First-principles data

* PbMg(BO3)2 in R-3: r2SCAN mean Bader effective charge QB of Pb 2.24 e, mean Bader effective charge QB of Mg 1.78 e, mean Bader effective charge QB of B 2.42 e, mean Bader effective charge QB of O -1.48 e
* LaRuSb₃ in No. 57: r2SCAN+rVV10 mean Bader effective charge QB of La 1.47 e, mean Bader effective charge QB of Ru -0.48 e, mean Bader effective charge QB of Sb -0.33 e
* BaAu₄SnSb₂ in No. 123: r2SCAN+rVV10 mean Bader effective charge QB of Ba 1.35 e, mean Bader effective charge QB of Au -0.58 e, mean Bader effective charge QB of Sn 0.76 e, mean Bader effective charge QB of Sb 0.11 e
* Ti₂FeCoIr₂Ga₂ in No. 115: r2SCAN mean Bader effective charge QB of Ti 1.49 e, mean Bader effective charge QB of Fe -0.18 e, mean Bader effective charge QB of Co -0.19 e, mean Bader effective charge QB of Ir -1.71 e, mean Bader effective charge QB of Ga 0.40 e
* HfMn₁₀Si₂ in No. 63: r2SCAN mean Bader effective charge QB of Hf 1.48 e, mean Bader effective charge QB of Mn 0.03 e, mean Bader effective charge QB of Si -0.88 e
* MnNiRuZn in No. 99: r2SCAN mean Bader effective charge QB of Mn 0.66 e, mean Bader effective charge QB of Ni -0.36 e, mean Bader effective charge QB of Ru -0.53 e, mean Bader effective charge QB of Zn 0.23 e
* TiO in No. 8: r2SCAN+U mean Bader effective charge QB of Ti 1.45 e, mean Bader effective charge QB of O -1.45 e
* Ca₃Fe₂O₅Br₂ in No. 139: r2SCAN+U+rVV10 mean Bader effective charge QB of Ca 1.60 e, mean Bader effective charge QB of Fe 1.83 e, mean Bader effective charge QB of O -1.38 e, mean Bader effective charge QB of Br -0.78 e